DFT results

GGA-PBEsol predicts that CoB (cobalt boride) (Pnma, #62) (wavelength: 633, thickness: 10) has a reflectance at 633 nm of 63 %, a −Re(ε)/Im(ε) at a wavelength of 633 nm of 0.22, a L* of 81, an a* (CIE 1976 L*a*b*) of 0.00, a color coordinate b* of 10 and a chroma C* of 10. GGA-PBEsol predicts that chalcopyrite ZnGeSb2 (I-42d) (wavelength: 633, thickness: 10) has a reflectance at 633 nm of 41 %, a −Re(ε)/Im(ε) at a wavelength of 633 nm of 0.00, a L* of 72, an a* (CIE 1976 L*a*b*) of -1, a color coordinate b* of -3 and a chroma C* of 3. r²SCAN predicts that Zr$_{6}$N$_{5}$ (zirconium nitride) (C2/m, #12) has a reflectance at 633 nm of 67 %, a polarization contrast in reflectance at 633 nm of 3 points, a ⟨ε$_{2}$^inter⟩ (λ = 800–2500 nm) of 45.9, a mean absorption cross section per unit volume of a small sphere in water at wavelengths from 700 to 1350 nm of 4.6 μm² per μm³ and a mean absorption cross section per unit volume of a small sphere in water at wavelengths from 400 to 700 nm of 25.7 μm² per μm³. GGA-PBEsol gives Ga2BiSb (I-42d) (wavelength: 633, thickness: 10) a reflectance at 633 nm of 42 %, a −Re(ε)/Im(ε) at a wavelength of 633 nm of 0.00, a L* of 70, an a* (CIE 1976 L*a*b*) of 4, a color coordinate b* of -5 and a chroma C* of 7.